TaW2MoC4 (Amm2) by PET-OMat-S (machine-learned potential) → minimum optical phonon frequency ω_min at the Γ point (imaginary modes negative) 150.3 cm⁻¹
Sc4Te (P-421c) by PET-OMat-S (machine-learned potential) → minimum optical phonon frequency ω_min at the Γ point (imaginary modes negative) 65.48 cm⁻¹
KLaZr2O6 (P4/mmm), on the lattice of KLaTi2O6 by GGA-PBE → minimum optical phonon frequency ω_min at the Γ point (imaginary modes negative) -134.3 cm⁻¹
BaSrAsI (R3m) by GGA-PBEsol → minimum optical phonon frequency ω_min at the Γ point (imaginary modes negative) 57.08 cm⁻¹
Mg2STe (P3m1) by GGA-PBEsol → minimum optical phonon frequency ω_min at the Γ point (imaginary modes negative) 60.12 cm⁻¹
B20 CoSi (P213), +2.4% biaxial strain in the (111) plane, other dimensions held by GGA-PBEsol → minimum optical phonon frequency ω_min at the Γ point (imaginary modes negative) 172.3 cm⁻¹
Pb2ZrTiO6 (P4/mmm), started as P4/mmm by GGA-PBE → minimum optical phonon frequency ω_min at the Γ point (imaginary modes negative) -280.0 cm⁻¹
LaYTe3 (P3m1) by MACE-MPA-0 (machine-learned potential) → minimum optical phonon frequency ω_min at the Γ point (imaginary modes negative) 46.39 cm⁻¹
NaAgF2 (P4/mmm) by BLYP → minimum optical phonon frequency ω_min at the Γ point (imaginary modes negative) 98.55 cm⁻¹
YInN2 (R-3m) by PET-MAD-S 1.6 (machine-learned potential) → minimum optical phonon frequency ω_min at the Γ point (imaginary modes negative) 118.0 cm⁻¹
Y2Sc2GaN5 (R3m) by MACE-MPA-0 (machine-learned potential) → minimum optical phonon frequency ω_min at the Γ point (imaginary modes negative) 70.52 cm⁻¹
Cd2SSe (P3m1), +1.5% uniaxial strain along [0001] by PET-OMAD-S (machine-learned potential) → minimum optical phonon frequency ω_min at the Γ point (imaginary modes negative) 37.65 cm⁻¹
Zn3S2Se (P3m1) by PET-OMAD-S (machine-learned potential) → minimum optical phonon frequency ω_min at the Γ point (imaginary modes negative) 51.88 cm⁻¹
VMoGeSi3 (Amm2) by PET-OMat-S (machine-learned potential) → minimum optical phonon frequency ω_min at the Γ point (imaginary modes negative) 158.0 cm⁻¹
K5CuSb2 (R-3m) by r²SCAN+D3(BJ)-ATM → minimum optical phonon frequency ω_min at the Γ point (imaginary modes negative) 38.94 cm⁻¹, average ε_∞ 5.734, mean long-wavelength refractive index 2.394
Cd3Zn3STe5 (P3m1) by PET-OMat-S+D3(BJ) (machine-learned potential) → minimum optical phonon frequency ω_min at the Γ point (imaginary modes negative) 20.09 cm⁻¹